formula; symmetry; theory; result
Y5SiS4; I4/m; r²SCAN; "London penetration depth without defects in r2SCAN, with any correction for spin-orbit coupling 46 nm; coherence length without defects in r2SCAN, with any correction for spin-orbit coupling 6568 nm; product of λ and the phonons' mean square energy in r2SCAN, with any correction for spin-orbit coupling 183 meV²; logarithmic mean energy of the phonons that couple in r2SCAN, with any correction for spin-orbit coupling 19.3 meV"
tetragonal Nb2Si; I4/mcm; r²SCAN; "London penetration depth without defects in r2SCAN, with any correction for spin-orbit coupling 71 nm; coherence length without defects in r2SCAN, with any correction for spin-orbit coupling 1041 nm; product of λ and the phonons' mean square energy in r2SCAN, with any correction for spin-orbit coupling 189 meV²; logarithmic mean energy of the phonons that couple in r2SCAN, with any correction for spin-orbit coupling 18.1 meV"
hexagonal Al3Ca2Rh; P6_3/mmc; r²SCAN; "London penetration depth without defects in r2SCAN, with any correction for spin-orbit coupling 62 nm; coherence length without defects in r2SCAN, with any correction for spin-orbit coupling 2753 nm; product of λ and the phonons' mean square energy 211.1 meV²; logarithmic mean energy of the phonons that couple in r2SCAN, with any correction for spin-orbit coupling 20.9 meV"
Sc2Zn; I4/mmm; r²SCAN; "London penetration depth without defects in r2SCAN, with any correction for spin-orbit coupling 82 nm; coherence length without defects in r2SCAN, with any correction for spin-orbit coupling 620 nm; product of λ and the phonons' mean square energy 138.5 meV²; logarithmic mean energy of the phonons that couple in r2SCAN, with any correction for spin-orbit coupling 15.2 meV"
FeB-type CuY; -; r²SCAN; "London penetration depth without defects in r2SCAN, with any correction for spin-orbit coupling 76 nm; coherence length without defects in r2SCAN, with any correction for spin-orbit coupling 1530 nm; product of λ and the phonons' mean square energy in r2SCAN, with any correction for spin-orbit coupling 78 meV²; logarithmic mean energy of the phonons that couple 11.9 meV"
monoclinic Ga3NiZr2; Cm; r²SCAN; "London penetration depth without defects in r2SCAN, with any correction for spin-orbit coupling 70 nm; coherence length without defects in r2SCAN, with any correction for spin-orbit coupling 3084 nm; product of λ and the phonons' mean square energy in r2SCAN, with any correction for spin-orbit coupling 114 meV²; logarithmic mean energy of the phonons that couple in r2SCAN, with any correction for spin-orbit coupling 15.7 meV; depairing current density without defects 0.67 MA/cm²"
Heusler Ag2InPr; -; r²SCAN; "London penetration depth without defects in r2SCAN, with any correction for spin-orbit coupling 55 nm; coherence length without defects in r2SCAN, with any correction for spin-orbit coupling 1931 nm; product of λ and the phonons' mean square energy 36.7 meV²; logarithmic mean energy of the phonons that couple in r2SCAN, with any correction for spin-orbit coupling 5.7 meV"
Tb4Se5; I4/m; r²SCAN; "London penetration depth without defects in r2SCAN, with any correction for spin-orbit coupling 59 nm; coherence length without defects in r2SCAN, with any correction for spin-orbit coupling 6160 nm; product of λ and the phonons' mean square energy in r2SCAN, with any correction for spin-orbit coupling 79 meV²; logarithmic mean energy of the phonons that couple in r2SCAN, with any correction for spin-orbit coupling 12.7 meV"
rhombohedral Ba2N; R-3m; r²SCAN; "London penetration depth without defects in r2SCAN, with any correction for spin-orbit coupling 110 nm; coherence length without defects in r2SCAN, with any correction for spin-orbit coupling 1283 nm; product of λ and the phonons' mean square energy in r2SCAN, with any correction for spin-orbit coupling 190 meV²; logarithmic mean energy of the phonons that couple in r2SCAN, with any correction for spin-orbit coupling 13.4 meV"
orthorhombic N4Ti6Zn; Cmcm; r²SCAN; "London penetration depth without defects in r2SCAN, with any correction for spin-orbit coupling 87 nm; coherence length without defects in r2SCAN, with any correction for spin-orbit coupling 399 nm; product of λ and the phonons' mean square energy in r2SCAN, with any correction for spin-orbit coupling 634 meV²; logarithmic mean energy of the phonons that couple 31.2 meV"
Cu3SiS4; I-42m; r²SCAN; "London penetration depth without defects in r2SCAN, with any correction for spin-orbit coupling 89 nm; coherence length without defects in r2SCAN, with any correction for spin-orbit coupling 1084 nm; product of λ and the phonons' mean square energy in r2SCAN, with any correction for spin-orbit coupling 284 meV²; logarithmic mean energy of the phonons that couple in r2SCAN, with any correction for spin-orbit coupling 17.2 meV"
orthorhombic As2Ni3; Ibam; r²SCAN; "London penetration depth without defects in r2SCAN, with any correction for spin-orbit coupling 56 nm; coherence length without defects in r2SCAN, with any correction for spin-orbit coupling 2240 nm; product of λ and the phonons' mean square energy in r2SCAN, with any correction for spin-orbit coupling 145 meV²; logarithmic mean energy of the phonons that couple in r2SCAN, with any correction for spin-orbit coupling 17.0 meV"
orthorhombic La6Si2Zn; Immm; r²SCAN; "London penetration depth without defects in r2SCAN, with any correction for spin-orbit coupling 159 nm; coherence length without defects in r2SCAN, with any correction for spin-orbit coupling 183 nm; product of λ and the phonons' mean square energy in r2SCAN, with any correction for spin-orbit coupling 64 meV²; logarithmic mean energy of the phonons that couple in r2SCAN, with any correction for spin-orbit coupling 7.1 meV; thermodynamic critical field at 0 K 9 mT"
hexagonal Ge3Nb2Ti3; P6_3/mcm; r²SCAN; "London penetration depth without defects in r2SCAN, with any correction for spin-orbit coupling 89 nm; coherence length without defects 488 nm; product of λ and the phonons' mean square energy in r2SCAN, with any correction for spin-orbit coupling 187 meV²; logarithmic mean energy of the phonons that couple in r2SCAN, with any correction for spin-orbit coupling 17.5 meV"
rhombohedral C4NTi5; R-3m; r²SCAN; "London penetration depth without defects in r2SCAN, with any correction for spin-orbit coupling 55 nm; coherence length without defects in r2SCAN, with any correction for spin-orbit coupling 896 nm; product of λ and the phonons' mean square energy in r2SCAN, with any correction for spin-orbit coupling 1168 meV²; logarithmic mean energy of the phonons that couple in r2SCAN, with any correction for spin-orbit coupling 46.0 meV"
RhAs; Pnma; r²SCAN; "London penetration depth without defects in r2SCAN, with any correction for spin-orbit coupling 75 nm; coherence length without defects in r2SCAN, with any correction for spin-orbit coupling 664 nm; product of λ and the phonons' mean square energy in r2SCAN, with any correction for spin-orbit coupling 129 meV²; logarithmic mean energy of the phonons that couple 15.3 meV"